First-principles data

Calculations on RhPdGa2 (P4/mmm) with r2SCAN yield a CIELAB lightness L* of 72, an a* of 2, a yellowness (b*) of -2 and a chroma C* of 3.
With r2SCAN, we obtain for Cu₂Pt₉Ni (P4/mmm) a density of states at the Fermi level with spin-orbit coupling of 0.85 per eV per atom and a cohesive energy including spin-orbit coupling of 5.00 eV atom⁻¹.
With r2SCAN+rVV10, we obtain for LaPSe (Pnma) a stiffness matrix element C44 of 34.0 GPa, a stiffness matrix element C55 of 32.6 GPa and a stiffness matrix element C66 of 36.3 GPa.
Calculations on ReY₂O₅ (I4/m) with r2SCAN yield a 4d orbital population per Y atom (occupied states) of 1.1, an yttrium 4d band centre (filled states only, valence band top at zero) of -3.84 eV, a 5d orbital population per Re atom (occupied states) of 4.6, a rhenium 5d band centre (filled states only, valence band top at zero) of -4.41 eV, a 2p orbital population per O atom (occupied states) of 4.9 and an oxygen 2p band centre (filled states only, valence band top at zero) of -3.38 eV.